hexagonal Hf2CAs (space group P63/mmc, #194), +1% biaxial strain parallel to (0001) by PBEsol+SOC -> density of states within about 0.2 eV of the Fermi energy 0.527 states/eV per atom, strain energy 2.372 meV/atom, half-trace of the in-plane stress tensor (compression negative) 2.468 GPa
tetragonal Ni3HgAl2 intermetallic (space group P4/mmm, #123), in the unit cell of Ni3ZnAl2 by LDA -> density of states within about 0.2 eV of the Fermi energy 0.415 states/eV per atom
CoNi2Ga (space group P4/mmm) by LDA -> density of states within about 0.2 eV of the Fermi energy 1.143 states/eV per atom, Fermi velocity averaged over the Fermi surface 2.135 10⁵ m/s, spin polarisation of the electronic states near the Fermi level -49.76 %, G_Hill 81.71 GPa, E_Hill 218.7 GPa, elastic tensor component C11 264.3 GPa
cubic Ru (space group Pm-3n, #223) by PBEsol+SOC -> density of states within about 0.2 eV of the Fermi energy 1.363 states/eV per atom
tetragonal Sc4RuCo3 intermetallic (space group P4/mmm, #123) by PBEsol (remark: doubtful: the k-mesh, or the interpolation on it, may be too coarse) -> density of states within about 0.2 eV of the Fermi energy 0.371 states/eV per atom
tetragonal gold zinc germanide Au4Zn4Ge (space group I4/mmm, #139), in the unit cell of Au4Ag4Ge by HSE06 -> density of states within about 0.2 eV of the Fermi energy 0.256 states/eV per atom
tetragonal lanthanum zinc aluminum silicide LaZnAl2Si (space group I4mm, #107) by HSE06 -> density of states within about 0.2 eV of the Fermi energy 0.398 states/eV per atom
trigonal hafnium platinum vanadium sulfide HfPtVS6 (space group P312, #149), in the unit cell of HfZrVS6 by r²SCAN+rVV10 -> density of states within about 0.2 eV of the Fermi energy 0.284 states/eV per atom, spin polarisation of the electronic states near the Fermi level 97.03 %, maximum spin magnetic moment on a single atom 1.266 μB
TaCo4Al5 (space group P4/mmm), +1% biaxial strain in the (001) plane by AM05 -> density of states within about 0.2 eV of the Fermi energy 0.534 states/eV per atom
InMoN2 (space group R-3m) by r2SCAN -> density of states within about 0.2 eV of the Fermi energy 0.582 states/eV per atom, Fermi velocity averaged over the Fermi surface 3.894 10⁵ m/s
orthorhombic Sc4SiGeS2 (space group Cmmm, #65) by r2SCAN -> density of states within about 0.2 eV of the Fermi energy 0.198 states/eV per atom
rhombohedral V3W3RhGa intermetallic (space group R3, #146) by PBEsol -> density of states within about 0.2 eV of the Fermi energy 1.335 states/eV per atom